r2SCAN with HSE06 band edges run on ordered Hf0.5Zr0.5O2 (P21, no. 4), point defect Pt_{i}, ordered alloy (remark: a lower state may be missing; spin-orbit coupling matters here, and is left out; less sure for a partly filled d or f shell; an unsure finite-size correction; the host's gap may be too narrow) finished: transition level (4+/2+) above E_v = 1.61 eV, transition level (4+/2+) below E_c = 4.10 eV
DD-r2SCAN run on monoclinic HfO2 (P21/c), Si on Hf's site next to W on Hf's site, net spin 1 μB at charge +1 and 2 μB at charge 0, in a metastable form at charge +1 finished: donor level (+/0) above E_v = 3.65 eV, donor level (+/0) below E_c = 2.93 eV